First-principles data

Within r²SCAN+D3(BJ), AlGa3O4F4 (P3m1) is found to have a mean electron effective mass of 0.36 electron masses.

rhombohedral NaSbF6 (No. 148) was studied in DFT-LDA, where its mean electron effective mass equals 0.87 electron masses.

orthorhombic scandium vanadium oxide ScVO4 (No. 63) was studied in r²SCAN, where its mean electron effective mass equals 1.17 electron masses.

Within r²SCAN, tetragonal Ga5P2As2Sb (No. 119) is found to have a mean electron effective mass of 0.08 electron masses.

Within r²SCAN, Cs2AuH5 (I4mm) is found to have a mean electron effective mass of 0.78 electron masses.

Within DFT-LDA, rhombohedral NiSiO3 (No. 161) (remark: doubtful) is found to have a mean electron effective mass of 4.22 electron masses.

orthorhombic Cs2Rb2NaLi3S4 (No. 42) was studied in MVS (remark: doubtful), where its mean electron effective mass equals 0.82 electron masses.

rhombohedral CuGePO (No. 160) was studied in HSE, where its mean electron effective mass equals 0.25 electron masses.